{"formula": "hexagonal V2CrB6", "sg": "P6/mmm", "xc": "MACE-MPA-0 (machine-learned potential)", "formation energy [eV per atom]": -0.63}
{"formula": "hexagonal YHI2", "sg": "P63/mmc", "xc": "r2SCAN-L", "remark": "doubtful: it includes the strain energy of another functional's geometry", "formation energy [eV per atom]": -1.44}
{"formula": "tetragonal TaTiAlMo5", "sg": "I4mm", "xc": "r2SCAN+SOC", "formation energy [eV per atom]": -0.07}
{"formula": "monoclinic YAgCd", "sg": "C2/m", "xc": "r²SCAN", "remark": "doubtful: it relaxed to a cell whose proportions differ from the given one's by over 8%", "formation energy [eV per atom]": -0.33}
{"formula": "orthorhombic Cu3AsS3Se", "sg": "Ama2", "xc": "r2SCAN-L", "remark": "doubtful: it includes the strain energy of another functional's geometry", "formation energy [eV per atom]": -0.24}
{"formula": "Pd8SbP2", "sg": "C2/m", "xc": "GGA-PBEsol", "formation energy [eV per atom]": -0.51}
{"formula": "Sc6MoO12", "sg": "R-3", "xc": "LDA", "remark": "doubtful: it includes the strain energy of another functional's geometry", "formation energy [eV per atom]": -3.64}
{"formula": "MgCd5S3Te3", "sg": "P3m1", "xc": "r²SCAN", "formation energy [eV per atom]": -0.73}
{"formula": "orthorhombic AgC4P3", "sg": "Ima2", "xc": "HSE06+D3(BJ)", "remark": "doubtful: it includes the strain energy of another functional's geometry", "formation energy [eV per atom]": 1.06}
{"formula": "cubic TiMo3", "sg": "Fm-3m", "xc": "RPA@r2SCAN", "formation energy [eV per atom]": -0.09}
{"formula": "monoclinic Pt4RhCu5", "sg": "C2/m", "xc": "GGA-PBEsol", "formation energy [eV per atom]": -0.08}
{"formula": "tetragonal Rb2ZnCl2Br2", "sg": "I4/mmm", "xc": "optPBE-vdW", "formation energy [eV per atom]": -1.75}
{"formula": "Sr2CdGeN", "sg": "P21/m", "xc": "PET-OMat-S (machine-learned potential)", "formation energy [eV per atom]": -0.45}
{"formula": "monoclinic PtAgRu6", "sg": "P2/m", "xc": "r²SCAN", "formation energy [eV per atom]": 0.19}
{"formula": "tetragonal ZrPt2Ge3", "sg": "I4/mmm", "xc": "r²SCAN", "formation energy [eV per atom]": -0.53}
{"formula": "tetragonal PrCoSi", "sg": "P4/nmm", "xc": "r²SCAN", "remark": "doubtful", "formation energy [eV per atom]": -0.75}
{"formula": "CdHgZn2S4", "sg": "Ama2", "xc": "r²SCAN", "formation energy [eV per atom]": -0.72}
{"formula": "orthorhombic MoPtAl", "sg": "Cmmm", "xc": "HSE06", "formation energy [eV per atom]": -0.49}
{"formula": "W6SeS3", "sg": "Amm2", "xc": "rVV10", "formation energy [eV per atom]": 0.00}
{"formula": "rhombohedral Ba2CdB2O6", "sg": "R-3m", "xc": "r2SCAN+rVV10", "remark": "doubtful: it includes the strain energy of another functional's geometry", "formation energy [eV per atom]": -2.77}
{"formula": "tetragonal MgScZr", "sg": "I4mm", "xc": "MS2", "formation energy [eV per atom]": -0.05}
{"formula": "orthorhombic Co5Ni3Pd2", "sg": "Amm2", "xc": "r²SCAN", "remark": "doubtful: it includes the strain energy of another functional's geometry", "formation energy [eV per atom]": 0.06}
{"formula": "Ba2InO3F", "sg": "P4/nmm", "xc": "r²SCAN", "formation energy [eV per atom]": -2.85}
{"formula": "rhombohedral VGaO3", "sg": "R3c", "xc": "r²SCAN", "formation energy [eV per atom]": -2.35}
{"formula": "monoclinic Cu3AsTe4", "sg": "Pm", "xc": "r2SCAN-L", "remark": "doubtful: it includes the strain energy of another functional's geometry", "formation energy [eV per atom]": -0.01}
{"formula": "In5PAs3Sb", "sg": "Imm2", "xc": "PET-OMAD-S (machine-learned potential)", "formation energy [eV per atom]": -0.16}
{"formula": "orthorhombic La2BiTe", "sg": "Cmme", "xc": "GGA-PBEsol", "formation energy [eV per atom]": -1.35}
{"formula": "tetragonal ZrCuGe", "sg": "P4/nmm", "xc": "r²SCAN", "formation energy [eV per atom]": -0.65}
{"formula": "tetragonal FePt2Zn", "sg": "P4/mmm", "xc": "GGA-PBEsol", "formation energy [eV per atom]": -0.38}
{"formula": "monoclinic Cu2GeTe3", "sg": "Cm", "case": "Cm site ordering", "xc": "GGA-PBEsol", "formation energy [eV per atom]": 0.01, "lab value": "Cu2GeTe3 (phase not stated): formation enthalpy -92 kJ/mol (298 K, EMF)"}
{"formula": "In2GaAlN4", "sg": "Amm2", "xc": "LDA", "remark": "doubtful: it includes the strain energy of another functional's geometry", "formation energy [eV per atom]": -0.63}
{"formula": "trigonal RbAg2TlSe2", "sg": "P-3m1", "xc": "GGA-PBEsol", "formation energy [eV per atom]": -0.44}